DFT results

[DFT (PBEsol)] La4Au2Ag3 (P-3m1), neutral Ag vacancy (11-fold site), 36-atom cell: electronic DOS in a window of about ±0.4 eV centered on the Fermi energy = 0.797 states/eV per atom